DFT results

When the reaction Fe* + AlCl3(g) → [1 Al in Fe's place]* + FeCl3(g) at a top Fe atom (originally bonded to 5 O) on clean α-Fe₂O₃(01-12) surface (1.35 nm^2 surface supercell) is calculated with RPBE//r2SCAN+rVV10 (remark: not checked against measurements), the conversion-step reaction energy (negative = exothermic) is -0.42 eV.
We ran r2SCAN+rVV10 on the reaction Mg* + HfCl4(g) → [1 Hf in Mg's place, with 2 Cl adsorbed]* + MgCl2(g) at a top Mg atom (originally bonded to 5 O) on clean MgO(100) surface (1.41 nm^2 surface supercell) (remark: not checked against measurements) and found that its conversion-step reaction energy (negative = exothermic) is -1.12 eV.
We ran HSE06-D3(BJ)//r2SCAN+rVV10 on the reaction Zn* + AlCl3(g) → [1 Al in Zn's place, with 1 Cl adsorbed]* + ZnCl2(g) at a top Zn atom (originally bonded to 3 O) on pristine wurtzite ZnO(10-10) (1.34 nm^2 surface supercell) (remark: not checked against measurements) and found that its conversion-step reaction energy (negative = exothermic) is -2.59 eV.
We ran RPBE//r2SCAN+rVV10 on the reaction Zr* + TiF4(g) → [1 Ti in Zr's place]* + ZrF4(g) at a top Zr atom (originally bonded to 6 O) on uncovered monoclinic ZrO₂ (-111) (1.33 nm^2 surface supercell) (remark: not checked against measurements) and found that its conversion-step reaction energy (negative = exothermic) is 0.44 eV.
We ran HSE06-D3(BJ)//r2SCAN+rVV10 on the reaction Ca* + B(CH3)3(g) → [1 B in Ca's place, with 1 CH3 adsorbed]* + Ca(CH3)2(g) at a top Ca atom (originally bonded to 5 O) on bare CaO(100) (1.37 nm² cell) (remark: not checked against measurements) and found that its conversion-step reaction energy (negative = exothermic) is 4.67 eV.
We ran ωB97M-V//r2SCAN+rVV10 on the reaction Ga* + WF6(g) → [1 W in Ga's place, with 3 F adsorbed]* + GaF3(g) at a top Ga atom (originally bonded to 3 O) on β-Ga₂O₃ (010), clean surface (1.37 nm^2 surface supercell) (remark: not checked against measurements; the surface is metastable, as it has a lower form) and found that its conversion-step reaction energy (negative = exothermic) is -3.46 eV.
When the reaction Al* + SiCl4(g) → [1 Si in Al's place, with 1 Cl adsorbed]* + AlCl3(g) at a top Al atom (originally bonded to 3 O) on clean α-Al₂O₃(0001) surface (1.37 nm^2 surface supercell) is calculated with RPBE//r2SCAN+rVV10 (remark: not checked against measurements), the conversion-step reaction energy (negative = exothermic) is -1.67 eV.
When the reaction Hf* + 2 AlCl3(g) → [2 Al in Hf's place, with 2 Cl adsorbed]* + HfCl4(g) at a top Hf atom (originally bonded to 6 O) on uncovered monoclinic HfO₂ (-111) (1.31 nm^2 surface supercell) is calculated with ωB97M-V//r2SCAN+rVV10 (remark: not checked against measurements), the conversion-step reaction energy (negative = exothermic) is -3.08 eV.